Calculated properties

* freestanding Hf0.5Zr0.5O2 membrane with (101) faces and 6 cation layers, derived from the tetragonal P42/nmc polymorph, indexed on a 3.6 × 3.6 × 5.2 Å cell, Hf and Zr in alternate planes, bare, doped with 1 Sr for Hf and 1 O vacancy per 45 Å² cell, dopants in the middle layers: r2SCAN+rVV10 (remark: not checked against measurements; the doped film is only metastable) energy of solution of rock-salt SrO with formation of monoclinic HfO2 1.425 eV per Sr, unsigned change in vacuum-level step relative to the undoped film 0.14 eV
* a free-standing (001) film of 6 cation layers cut from polar orthorhombic (Pca21) ZrO2, polar axis c, 1×2 cell, with 2 × (OH⁻ added on the positive face and H⁺ added on the negative face), doped with 1 Sr for Zr and 1 O vacancy per 53 Å² cell, dopants in the middle layers: LDA on r2SCAN+rVV10 geometries (remark: not checked against measurements) energy of solution of rock-salt SrO with formation of monoclinic ZrO2 0.018 eV per Sr